Computed values

[DFT-r2SCAN] amorphous oxide with a metal composition of In:Ga:Zn = 1:3:2, O atom (bonded to 2 In, 1 Ga and 1 Zn; to 2 In and 1 Ga without the defect; 2.58 Å from the defect) at interstitial H (charge -1; as H on metal; nearest metals Zn at 1.6 Å, Ga at 2.2 Å, Zn at 2.7 Å, Ga at 2.9 Å and In at 3.0 Å) (remark: not checked against measurements; a learned potential made the glass; usually not the lowest form at this charge; without the cell's charged background, about 0.2 eV higher per unit of positive charge; with the core hole its sign may differ): initial-state O 1s binding-energy shift (relative to its element's mean in the defect-free film) = -0.21 eV, initial-state O 1s binding-energy shift (relative to the same atom without the defect) = 0.15 eV
[DFT-r2SCAN] amorphous InGaZnO4 generated with a cooling rate of 270 K/ps, O atom (bonded to 3 Ga; to 1 In and 3 Ga without the defect; 2.44 Å from the defect) at an O vacancy (charge +2; the missing O was bonded to 1 In and 2 Ga; nearest metals Ga at 2.1 Å, In at 2.2 Å, Ga at 2.4 Å, Zn at 3.0 Å and Ga at 3.0 Å) (remark: not checked against measurements; a learned potential made the glass; includes a lasting rearrangement of the glass; without the cell's charged background, about 0.2 eV higher per unit of positive charge; with the core hole its sign may differ): initial-state O 1s binding-energy shift (relative to its element's mean in the defect-free film) = 0.12 eV, initial-state O 1s binding-energy shift (relative to the same atom without the defect) = 0.03 eV
[DFT-r2SCAN] amorphous oxide with a metal composition of In:Ga:Zn = 1:2:1, O atom (neighbours Ga at 1.83 Å (which has 4 O), Ga at 2.02 Å (5 O), In at 2.29 Å (5 O), In at 2.49 Å (5 O); 2.78 Å from the defect) at an O vacancy holding two H (charge 0; as two H on metals; the missing O was bonded to 3 In; nearest metals In at 2.1 Å, In at 2.1 Å, In at 2.1 Å, Ga at 3.2 Å and Zn at 3.7 Å) (remark: not checked against measurements; a learned potential made the glass; with the core hole its sign may differ): initial-state O 1s binding-energy shift (relative to its element's mean in the defect-free film) = 0.06 eV, initial-state O 1s binding-energy shift (relative to the same atom without the defect) = 0.45 eV
[DFT-r2SCAN] amorphous Ga-Zn mixed oxide with a molar Ga-to-Zn ratio of 1:5, O atom (bonded to 2 Ga and 1 Zn; 3.29 Å from the defect) at an O vacancy (charge 0; the missing O was bonded to 1 Ga and 2 Zn; nearest metals Ga at 1.6 Å, Zn at 1.7 Å, Zn at 2.4 Å, Zn at 2.8 Å and Zn at 2.8 Å) (remark: not checked against measurements; a learned potential made the glass; with the core hole its sign may differ): initial-state O 1s binding-energy shift (relative to its element's mean in the defect-free film) = -0.10 eV, initial-state O 1s binding-energy shift (relative to the same atom without the defect) = -0.30 eV
[DFT-r2SCAN] amorphous In-Ga-Zn oxide (In:Ga:Zn = 3:1:1), O atom (bonded to 4 In; 2.67 Å from the defect) at an O vacancy (charge +2; the missing O was bonded to 1 In and 3 Zn; nearest metals Zn at 2.2 Å, Zn at 2.6 Å, In at 2.7 Å, Zn at 2.7 Å and Zn at 3.3 Å) (remark: not checked against measurements; a learned potential made the glass; without the cell's charged background, about 0.2 eV higher per unit of positive charge; with the core hole its sign may differ): initial-state O 1s binding-energy shift (relative to its element's mean in the defect-free film) = 0.51 eV, initial-state O 1s binding-energy shift (relative to the same atom without the defect) = 0.15 eV
[DFT-r2SCAN] amorphous Ga2O3 (a-Ga2O3), O atom (bonded to 3 Ga; 3.67 Å from the defect) at an O vacancy holding one H (charge +1; as H on metal; the missing O was bonded to 3 Ga; nearest metals Ga at 1.7 Å, Ga at 2.0 Å, Ga at 2.0 Å, Ga at 2.9 Å and Ga at 3.1 Å) (remark: not checked against measurements; a learned potential made the glass; without the cell's charged background, about 0.2 eV higher per unit of positive charge; with the core hole its sign may differ): initial-state O 1s binding-energy shift (relative to its element's mean in the defect-free film) = 0.19 eV, initial-state O 1s binding-energy shift (relative to the same atom without the defect) = 0.24 eV
[DFT-r2SCAN] amorphous In-Ga-Zn oxide (In:Ga:Zn = 4:2:3), O atom (bonded to 3 In and 1 Ga; 3.85 Å from the defect) at interstitial H (charge -1; as a hydroxyl; nearest metals Zn at 2.5 Å, Zn at 2.5 Å, In at 2.6 Å, In at 2.9 Å and In at 3.0 Å) (remark: not checked against measurements; a learned potential made the glass; it may ionize in a larger cell; metals trap two of the electrons, and in HSE06 such forms are almost never as stable as charge +1; without the cell's charged background, about 0.2 eV higher per unit of positive charge; with the core hole its sign may differ): initial-state O 1s binding-energy shift (relative to its element's mean in the defect-free film) = -0.15 eV, initial-state O 1s binding-energy shift (relative to the same atom without the defect) = 0.03 eV
[DFT-r2SCAN] amorphous In-Ga mixed oxide with a molar In-to-Ga ratio of 3:1, O atom (bonded to 2 In and 2 Ga; 2.63 Å from the defect) at interstitial H (charge -1; as H on metal; nearest metals In at 1.8 Å, In at 1.9 Å, Ga at 2.8 Å, Ga at 3.2 Å and In at 3.5 Å) (remark: not checked against measurements; a learned potential made the glass; usually not the lowest form at this charge; without the cell's charged background, about 0.2 eV higher per unit of positive charge; with the core hole its sign may differ): initial-state O 1s binding-energy shift (relative to its element's mean in the defect-free film) = 0.45 eV, initial-state O 1s binding-energy shift (relative to the same atom without the defect) = -0.28 eV